Calculated properties

According to r2SCAN with HSE06 band edges, Se(O) in MgAl2O4 spinel (Fd-3m, cubic) (using elemental reference phases for the atomic chemical potentials) (remark: not checked against measurements) has a midgap formation energy of 6.98 eV and a favored charge state for the Fermi level at the gap center of 0.00 e.
According to rev-vdW-DF2 with HSE06 band edges, Si(i) in Mg3CdTe4 (P-43m, cubic) (chemically ordered alloy, elemental reservoirs (Δμi = 0 for all species)) (remark: a lower state may be missing; not checked against measurements) has a midgap formation energy of 2.94 eV and a favored charge state for the Fermi level at the gap center of 2 e.
At the r2SCAN+rVV10 with HSE06 band edges level, N(S) in Ge4Se3S (P-1, triclinic) (chemically ordered alloy, elemental reservoirs (Δμi = 0 for all species)) (remark: not checked against measurements) shows a midgap formation energy of 1.49 eV and a favored charge state for the Fermi level at the gap center of -1 e.
At the HSE06 level, Mg(i) in Zn4SeS3 (P-43m, cubic) (chemically ordered alloy, elemental reservoirs (Δμi = 0 for all species)) (remark: a lower state may be missing; not checked against measurements) shows a midgap formation energy of 0.70 eV, a favored charge state for the Fermi level at the gap center of 2 e and a defect formation energy at the valence band maximum (q = +2) of -2.34 eV.
According to rev-vdW-DF2 with HSE06 band edges, Rh on Hf's site in HfZrO4 (P-1) (an ordered alloy, with the pure elements as reservoirs) (remark: not checked against measurements) has a midgap formation energy of 9.26 eV and a favored charge state for the Fermi level at the gap center of -1 e.
At the HSE06 level, Ag(i) in rhombohedral LaAlO3 (using elemental reference phases for the atomic chemical potentials) (remark: a lower state may be missing; not checked against measurements) shows a midgap formation energy of 8.11 eV, a favored charge state for the Fermi level at the gap center of 1 e, a defect formation energy at the valence band maximum (q = +3) of 2.82 eV, a defect formation energy at the valence band maximum (q = +2) of 3.79 eV and a defect formation energy at the valence band maximum (q = +1) of 5.37 eV.
At the HSE06 level, Pb(Al) in ScAl7N8 (Cm, monoclinic) (alloy with ordered site occupancy, 2a crystallographic site with 4 adjacent nitrogen atoms, 1.91 Å away on average, μi set to the energy per atom of each pure element) (remark: not checked against measurements) shows a midgap formation energy of 6.11 eV, a favored charge state for the Fermi level at the gap center of 1 e, a defect formation energy at the valence band maximum (q = +1) of 3.44 eV, a defect formation energy at the valence band maximum (q = 0) of 6.59 eV, a defect formation energy at the valence band maximum (q = -1) of 9.96 eV and a defect formation energy at the valence band maximum (q = -2) of 15.12 eV.
At the r2SCAN with HSE06 band edges level, Gd(Al) in YAl3N4 (Cm, monoclinic) (alloy with ordered site occupancy, 2a crystallographic site with 4 adjacent nitrogen atoms, 1.96 Å away on average, μi set to the energy per atom of each pure element) (remark: not converged with the cell's size; the guest's 4f shell is frozen; not checked against measurements) shows a midgap formation energy of -0.08 eV and a favored charge state for the Fermi level at the gap center of 0.00 e.
At the HSE06 level, Br(O) in alpha-MoO3 (4c Wyckoff site, 1 Mo neighbors at an average of 1.67 Å, chemical potentials referenced to the elemental phases (Δμi = 0)) (remark: a lower state may be missing; not checked against measurements) shows a midgap formation energy of 2.03 eV, a favored charge state for the Fermi level at the gap center of 1 e, a defect formation energy at the valence band maximum (q = +1) of 0.27 eV and a defect formation energy at the valence band maximum (q = 0) of 2.69 eV.
At the r2SCAN with HSE06 band edges level, Nb(Y) in YAG (Y3Al5O12) (Ia-3d, cubic) (using elemental reference phases for the atomic chemical potentials) (remark: not checked against measurements) shows a midgap formation energy of 3.64 eV and a favored charge state for the Fermi level at the gap center of 1 e.
According to rev-vdW-DF2 with HSE06 band edges, Ca(Ga) in GaAlSb2 (P-4m2, tetragonal) (chemically ordered alloy, elemental reservoirs (Δμi = 0 for all species)) (remark: not checked against measurements) has a midgap formation energy of 0.20 eV and a favored charge state for the Fermi level at the gap center of -1 e.
At the HSE06 level, O(Se) in rocksalt PbSe (Fm-3m, cubic) (using elemental reference phases for the atomic chemical potentials) (remark: not checked against measurements) shows a midgap formation energy of -0.06 eV, a favored charge state for the Fermi level at the gap center of 0.00 e and a defect formation energy at the valence band maximum (q = 0) of -0.06 eV.